Calculated properties

## first transition state in the aqueous cleavage of the B-O bond of [B(OH)2F-OSiH3]⁻ (a cluster model of borosilicate glass) by H3PO4, 3 further explicit waters, etchant at 1 mol/L, dissociative path; at this point: B-O breaks and H transfer
ωB97M-V/SMD//B3LYP-D4 results
Wiberg bond order (WBO) of the boron–oxygen bond to the leaving group: 0.31
central B atomic charge (IAO): 0.97 e
IAO partial charge of the leaving oxygen atom: -0.81 e

## second transition state in the aqueous cleavage of the B-O bond of B(OH)2-OSi(OH)3 (a cluster model of borosilicate glass) by OH⁻, 3 further explicit waters, etchant at 1 mol/L, associative path; at this point: B-O breaks
ωB97M-V/SMD//B3LYP-D4 results
Wiberg bond order (WBO) of the boron–oxygen bond to the leaving group: 0.24
central B atomic charge (IAO): 0.91 e
IAO partial charge of the leaving oxygen atom: -1.01 e

## second transition state in the aqueous cleavage of the B-O bond of B(OH)2-OSi(OH)3 (a cluster model of borosilicate glass) by water (helped by F⁻), 3 further explicit waters, etchant at 1 mol/L, associative path; at this point: H transfer
ωB97M-V/SMD//B3LYP-D4 results
Wiberg bond order (WBO) of the boron–oxygen bond to the leaving group: 0.79
central B atomic charge (IAO): 0.90 e
IAO partial charge of the leaving oxygen atom: -0.91 e

## the second intermediate in the aqueous cleavage of the B-O bond of B(OH)2-OB(OH)2 (a cluster model of B2O3) by acid hydrolysis with H3O⁺, 3 further explicit waters, etchant at 1 mol/L, associative path; at this point: adduct
ωB97M-V/SMD//B3LYP-D4 results
Wiberg bond order (WBO) of the boron–oxygen bond to the leaving group: 0.57
central B atomic charge (IAO): 0.93 e
IAO partial charge of the leaving oxygen atom: -0.62 e

## second intermediate in B–O bond cleavage of B(OH)2-OB(OH)2 (B2O3 cluster model) by H3PO4 in water, 3 further explicit waters, etchant at 1 mol/L, associative path; at this point: adduct
ωB97M-V/SMD//B3LYP-D4 results
Wiberg bond order (WBO) of the boron–oxygen bond to the leaving group: 0.49
central B atomic charge (IAO): 0.90 e
IAO partial charge of the leaving oxygen atom: -0.64 e

## second intermediate in the aqueous cleavage of the B-O bond of B(OH)2-OSi(OH)3 (a cluster model of borosilicate glass) by water (helped by NH4⁺), 3 further explicit waters, etchant at 1 mol/L, associative path; at this point: adduct
ωB97M-V/SMD//B3LYP-D4 results
Wiberg bond order (WBO) of the boron–oxygen bond to the leaving group: 0.71
central B atomic charge (IAO): 0.88 e
IAO partial charge of the leaving oxygen atom: -0.91 e

## the first intermediate in the aqueous cleavage of the B-O bond of B(OH)2-OSi(OH)3 (a cluster model of borosilicate glass) by acetic acid, 3 further explicit waters, etchant at 1 mol/L, associative path; at this point: adduct
ωB97M-V/SMD//B3LYP-D4 results
Wiberg bond order (WBO) of the boron–oxygen bond to the leaving group: 0.74
central B atomic charge (IAO): 0.88 e
IAO partial charge of the leaving oxygen atom: -0.90 e

## first intermediate in the aqueous cleavage of the B-O bond of B(OH)2-OSi(OH)3 (a cluster model of borosilicate glass) by NH2OH (by its O), 3 further explicit waters, etchant at 1 mol/L, associative path; at this point: adduct
ωB97M-V/SMD//B3LYP-D4 results
Wiberg bond order (WBO) of the boron–oxygen bond to the leaving group: 0.80
central B atomic charge (IAO): 0.87 e
IAO partial charge of the leaving oxygen atom: -0.90 e

## third transition state in the aqueous cleavage of the B-O bond of B(OH)2-OPO(OH)2 (a cluster model of borophosphosilicate glass) by water, 3 further explicit waters, in pure water, associative path; at this point: B-O breaks
ωB97M-V/SMD//B3LYP-D4 results
Wiberg bond order (WBO) of the boron–oxygen bond to the leaving group: 0.36
central B atomic charge (IAO): 0.92 e
IAO partial charge of the leaving oxygen atom: -0.95 e

## intermediate in the aqueous cleavage of the B-O bond of B(OH)2-OPO(OH)2 (a cluster model of borophosphosilicate glass) by HF2⁻, 3 further explicit waters, etchant at 1 mol/L, associative path; at this point: adduct
ωB97M-V/SMD//B3LYP-D4 results
Wiberg bond order (WBO) of the boron–oxygen bond to the leaving group: 0.70
central B atomic charge (IAO): 0.95 e
IAO partial charge of the leaving oxygen atom: -0.88 e
new-bond B–F Wiberg index: 0.71

## second intermediate in the aqueous cleavage of the B-O bond of B(OH)F-OSi(OH)3 (a cluster model of borosilicate glass) by water, 3 further explicit waters, in pure water, associative path; at this point: adduct
ωB97M-V/SMD//B3LYP-D4 results
Wiberg bond order (WBO) of the boron–oxygen bond to the leaving group: 0.78
central B atomic charge (IAO): 0.96 e
IAO partial charge of the leaving oxygen atom: -0.91 e

## first transition state in the aqueous cleavage of the B-O bond of [BF(OH)2-OH]⁻ by HF, 3 further explicit waters, etchant at 1 mol/L, dissociative path; at this point: B-O breaks
ωB97M-V/SMD//B3LYP-D4 results
Wiberg bond order (WBO) of the boron–oxygen bond to the leaving group: 0.29
central B atomic charge (IAO): 0.98 e
IAO partial charge of the leaving oxygen atom: -0.70 e

## TS2 for aqueous B–O hydrolysis of B(OH)2-OB(OH)2 (B2O3 cluster model) by H2O, 3 further explicit waters, in pure water, associative path; at this point: H transfer
ωB97M-V/SMD//B3LYP-D4 results
Wiberg bond order (WBO) of the boron–oxygen bond to the leaving group: 0.72
central B atomic charge (IAO): 0.91 e
IAO partial charge of the leaving oxygen atom: -0.75 e

## third transition state in the aqueous cleavage of the B-O bond of B(OH)2-OSi(OH)3 (a cluster model of borosilicate glass) by HF, 3 further explicit waters, etchant at 1 mol/L, associative path; at this point: B-O breaks
ωB97M-V/SMD//B3LYP-D4 results
Wiberg bond order (WBO) of the boron–oxygen bond to the leaving group: 0.31
central B atomic charge (IAO): 0.99 e
IAO partial charge of the leaving oxygen atom: -0.83 e

## the third transition state in the aqueous cleavage of the B-O bond of BF2-OSi(OH)3 (a cluster model of borosilicate glass) by F⁻, 3 further explicit waters, etchant at 1 mol/L, associative path; at this point: B-F forms and B-O breaks
ωB97M-V/SMD//B3LYP-D4 results
Wiberg bond order (WBO) of the boron–oxygen bond to the leaving group: 0.08
central B atomic charge (IAO): 1.10 e
IAO partial charge of the leaving oxygen atom: -0.88 e
Wiberg bond index of the forming B–F bond: 0.11

## the first intermediate in the aqueous cleavage of the B-O bond of B(OH)2-OSi(OH)3 (a cluster model of borosilicate glass) by water, 3 further explicit waters, in pure water, associative path; at this point: adduct
ωB97M-V/SMD//B3LYP-D4 results
Wiberg bond order (WBO) of the boron–oxygen bond to the leaving group: 0.81
central B atomic charge (IAO): 0.90 e
IAO partial charge of the leaving oxygen atom: -0.89 e